DFT results

PET-MAD-S 1.6 (machine-learned potential) run on HfZr3Mo2N6 in P-3m1, biaxial ε∥ = -0.5%, (11-20) plane finished: strain energy = 1.016 meV atom⁻¹, average in-plane stress (tensile positive) = -2.694 GPa
PBEsol run on BaSrHfTiO6 in F-43m, at 10 GPa finished: lattice parameter a = 7.945 angstrom, density = 7.249 g/cm3, mean nearest-neighbour distance = 2.118 angstrom, d_min(Hf–first shell) = 2.040 angstrom, longest Hf–neighbour distance in the first coordination sphere = 2.040 angstrom, volume change = -4.899 %
PW91 run on Rh3Te8 in R-3, -1.5% strain applied along the [1-100] axis finished: DOS within ~0.4 eV of EF = 0.363 states/eV per atom, strain energy = 1.730 meV atom⁻¹, σ (uniaxial, tension positive) = -1.420 GPa
PBE run on rutile ZnF2 in P42/mnm, biaxial ε∥ = +2.4%, (001) plane finished: lattice parameter a = 4.918 angstrom, c-axis lattice parameter = 3.122 angstrom, density = 4.546 g/cm3, mean nearest-neighbour distance = 2.065 angstrom, d_min(F–first shell) = 2.065 angstrom, longest F–neighbour distance in the first coordination sphere = 2.126 angstrom [experiment: unstrained ZnF2 (rutile, P42/mnm): a = 4.72, c = 3.14 Å; unstrained ZnF2 (tetragonal, P42/mnm): density = 4.9 g/cm³]
PET-OMat-S (machine-learned potential) run on Ni3InN in Pm-3m finished: formation energy per atom = -0.10 eV per atom
PBE+U run on LuAgNi6O8 in R-3 finished: formation energy per atom = -1.24 eV per atom
PBEsol run on W2MoO9 in Cmmm, +1% biaxial strain in the (010) plane finished: longest W–neighbour distance in the first coordination sphere = 1.918 angstrom, out-of-plane strain ε⊥ for the (010) orientation = -0.316 %
PET-OMAD-S+D3(BJ) (machine-learned potential) run on alpha-NaOH in Cmcm, +5.4% shear strain between [100] and [010] finished: strain energy = -1.937 meV atom⁻¹, shear component of the stress tensor = -0.264 GPa
PBE run on Ba2ZrTiSe6 in Pmm2 finished: longest Zr–neighbour distance in the first coordination sphere = 2.714 angstrom
vdW-DF2 run on Hf2ZrSe3Te3 in Cm finished: DOS within ~0.2 eV of EF = 0.176 states/eV per atom
PBE run on Ba2Ru2N3F3 in Fmm2 (remark: doubtful) finished: unit cell dimension b = 13.90 angstrom
rev-vdW-DF2 run on Ge2InSbTe5 in P-3m1, ordered, space group P-3m1, 0% unlike pairs finished: DOS within ~0.4 eV of EF = 0.232 states/eV per atom, relative energy E_rel (reference: P3m1 ordering) = -9.756 meV atom⁻¹